Computed values

crystal  symmetry  theory  result
CaIn$_{2}$P$_{2}$  R-3m  vdW-DF-cx  calculated E$_{g}$^dir 0.452 eV
LuZrZnCd  I4/mmm  r2SCAN+SOC  average volume per atom 21.1 Å3/atom